{"formula": "TaMoSb2Cl2", "sg": "P-6m2, #187", "xc": "PBE+D3(BJ)", "density of states within about 0.2 eV of the Fermi level [states/eV per atom]": 0.594}
{"formula": "Ag2FBr", "sg": "Amm2, #38", "case": "pressurized to 12 GPa", "xc": "optB88-vdW", "density of states within about 0.2 eV of the Fermi level [states/eV per atom]": 0.039}
{"formula": "Pb2GeSi5", "sg": "Cm, #8", "xc": "GGA-PBEsol", "remark": "doubtful", "density of states within about 0.2 eV of the Fermi level [states/eV per atom]": 0.126}
{"formula": "Ag5CuSn2", "sg": "Pmm2", "case": "+3% uniaxial strain along [100]", "xc": "GGA-PBEsol", "density of states within about 0.2 eV of the Fermi level [states/eV per atom]": 0.285}